Mg₂Cd₂Te₃I₂ [I-4m2, no. 119] (gap: HSE06, wavelength: 193, period: 100, width: 30, height: 150) was studied in Meep, on r2SCAN with the gap of HSE06, where its extinction ratio of the wire grid at 193 nm equals 28.9 dB and its wire grid polarizer transmission (193 nm) equals 27 %.
the (01-11) HgGeTe surface [P3m1, no. 156] was studied in r2SCAN+rVV10, where its γ_surf equals 0.37 J/m2.